Calculated properties

- an adlayer of hfac on Ir(100), 1.86 nm² cell, hfac: hexafluoroacetylacetonate: rev-vdW-DF2 (remark: a forced packing, past saturation) φ (coverage 3.2 nm⁻²) 6.52 eV, average Bader charge per adsorbate at a coverage of 3.2 nm⁻² -0.74 e, φ (coverage 3.8 nm⁻²) 6.43 eV, average Bader charge per adsorbate at a coverage of 3.8 nm⁻² -0.75 e
- Os (osmium) (space group P6₃/mmc, No. 194), free-standing (0001) nanofilm (thickness 0.65 nm), 3 atomic layers, with 7.7 H atoms/nm² adsorbed in an ordered layer on the top face: RPBE on rescaled r2SCAN geometries (remark: this method missed its lab check on elements' work functions) electron work function W, mean of the top and bottom sides 5.02 eV
- clean Au(100) surface after uptake of 11.9 F atoms/nm², 1.34 nm² cell: r2SCAN+rVV10 (remark: a rebuilt layer, which a real surface needn't reach; this method missed its lab check on level shifts) WF 6.81 eV, modification-induced work function change, ΔΦ 1.69 eV